optPBE-vdW predicts that a (001)-oriented film of Sc₅Si₂Te₂ (thickness ≈ 11 Å, indices referred to the ordered cell, La substituted for the outermost Sc) has a work function of 2.72 eV.

r2SCAN predicts that a (010)-oriented film of V₃W₃Cr₂ (approximately 8 Å in thickness, {110}-oriented in the parent tetragonal frame, molybdenum in place of the outermost vanadium) has a work function of 4.82 eV.

LDA gives a (101̄0)-oriented trigonal LiRhSe₂ surface (space group P3̄m1, No. 164) (16.3 Å slab) a work function of 5.34 eV.

r2SCAN+SOC predicts that the (100) surface of MgPtPd4 (space group Cmmm) (3.9 Å film) has a work function of 4.72 eV.

r2SCAN gives a (100)-oriented tetragonal Lu₂Cu₂In surface (space group P4/mbm, No. 127) (3.6 Å slab) a work function of 3.25 eV.

vdW-DF gives the (110) surface of Mg2ScZn (space group P4mm) (4.4 Å film) a work function of 2.71 eV.

HSE06 gives a (110)-oriented tetragonal MoNiCu₂ surface (space group P4mm, No. 99) (9.1 Å slab) a work function of 4.25 eV.

r2SCAN predicts that a (112̄0)-oriented rhombohedral YNi₂In surface (space group R3̄m, No. 166) (4.4 Å slab) has a work function of 3.00 eV.

HSE06 gives a (001)-oriented monoclinic HfNi₂Te₃ surface (space group C2/m, No. 12) (14.2 Å slab) a work function of 4.96 eV.

optB86b-vdW predicts that a (112̄0)-oriented rhombohedral TiCoSi₄ surface (space group R3̄m, No. 166) (9.0 Å slab) has a work function of 4.62 eV.

PBEsol predicts that a (101̄0)-oriented hexagonal Ti₂PtAl₃ surface (space group P6₃/mmc, No. 194) (13.4 Å slab) has a work function of 4.03 eV.

r2SCAN gives a (100) film of Y2Pd2In (about 8 Å thick, with Pt for the outermost Pd) a work function of 3.20 eV.

BEEF-vdW predicts that a (112̄0)-oriented trigonal Ti₂N surface (space group P3̄1m, No. 162) (10.2 Å slab) has a work function of 3.39 eV.

r2SCAN+SOC predicts that the (101) surface of WRu3Al2 (space group P4/mmm) (11.4 Å film) has a work function of 4.19 eV.

HISS+SOC predicts that a (100)-oriented tetragonal IrPt surface (space group P4/nmm, No. 129) (9.6 Å slab) has a work function of 5.10 eV.

r2SCAN predicts that a (100)-oriented orthorhombic Hf₃NiGe₂ surface (space group Pnma, No. 62) (5.3 Å slab) has a work function of 4.25 eV.

r2SCAN gives a sheet of Hf2TiTe6 a work function of 4.95 eV.

HSE06 predicts that a (101̄0)-oriented hexagonal Mn₆Ge₂P surface (space group P6̄2m, No. 189) (10.9 Å slab) has a work function of 4.25 eV.

HISS gives a (110)-oriented film of MgRuGa (thickness t ≈ 14 Å) a work function of 4.23 eV.

PBEsol predicts that a (001)-oriented orthorhombic ScGe₃ surface (space group Cmcm, No. 63) (3.8 Å slab) has a work function of 4.04 eV.

r2SCAN predicts that a (110)-oriented MnP-type PtGe surface (space group Pnma, No. 62) (6.2 Å slab) has a work function of 4.80 eV.

PBEsol gives a (001)-oriented monoclinic Sc₄FeBi surface (space group C2/c, No. 15) (10.3 Å slab) a work function of 3.27 eV.

BEEF-vdW gives a (100)-oriented tetragonal BaIr₂As₂ surface (space group I4/mmm, No. 139) (8.1 Å slab) a work function of 3.74 eV.

PBEsol gives a (112̄0)-oriented hexagonal VMoN₂ surface (space group P6̄m2, No. 187) (7.0 Å slab) a work function of 4.38 eV.

r2SCAN+SOC gives a (110)-oriented orthorhombic TaNb₂Mo₃ surface (space group Amm2, No. 38) (7.8 Å slab) a work function of 3.85 eV.

r2SCAN gives a (001)-oriented β-LiSn surface (10.7 Å slab) a work function of 3.83 eV.

LDA predicts that a (110)-oriented film of Ir₂Co₂NiAl₅ (~8 Å thick ({101} of the parent tetragonal lattice)) has a work function of 4.40 eV.

r2SCAN+D3(BJ) gives a (100)-oriented tetragonal Ta₄Mo surface (space group I4/m, No. 87) (14.6 Å slab) a work function of 4.03 eV.

In experiments on Ru (hcp, P63/mmc), the work function is 5.4 eV (single crystal, (0001) face). HISS gives the (0001) surface of Ru (space group R-3m) (17.1 Å film) a work function of 5.01 eV.

HSE06 gives a (010)-oriented monoclinic Nb₃WMo₂ surface (space group Cm, No. 8) (4.8 Å slab) a work function of 3.66 eV.

HSE12s gives a (0001)-oriented rhombohedral Ni₂CuSn₄ surface (space group R3̄m, No. 166) (8.6 Å slab) a work function of 4.27 eV.

HISS predicts that a (100)-oriented tetragonal LaIr₂GeSi surface (space group I4mm, No. 107) (4.1 Å slab) (remark: doubtful) has a work function of 4.21 eV.